Calculated properties

RPBE//r2SCAN+rVV10 predicts that the reaction Hf(OtBu)4 → C16H35HfO4* + H* (by C-H scission, with the H going to the surface's N; Hf(OtBu)4 = tetrakis(tert-butoxo)hafnium) on clean TiN(100) surface (simulation cell cross-section 1.78 nm²) (remark: not checked against measurements; the product is barely a minimum) has a ΔE, separated reactants → adsorbed products of 3.24 eV.